Simulation summary

m-ZrO2, chlorine substituting for oxygen complexed with an oxygen vacancy defect (ClO–VO), charge -2, spin 1/2, on the O site with 4 Zr at a mean 2.21 Å and the O site with 3 Zr at a mean 2.09 Å, about C1 symmetry, nucleus: Zr with 6 O at 2.06 to 2.26 Å, 3.47 Å from the atom with the most spin / DD-PBE0 on HSE06 geometries (remark: hardly checked against measurements for such a metal; much of the isotropic part may be the PAW potential's error; the isotropic part is numerically unsure by about 3 MHz; the orbital term is left out, and may be large; the isotropic part lacks core polarization) / isotropic ⁹¹Zr HFCC -12.3 MHz